Calculated properties

(2×1)-reconstructed Si(100) surface with one H per dimer atom, to which 0.8 HCl per nm² are then added, recoil ejection of H from the surface, H knocked outward at 0° to the surface normal, starting 0.49 Å below the highest atom, 1 H-Si bond to the substrate, 1.18 nm² supercell at 0 K by r²SCAN -> length of its H-Si bond to the surface (before the kick) 1.49 Å, Bader charge of the kicked H (before the kick) -0.61 e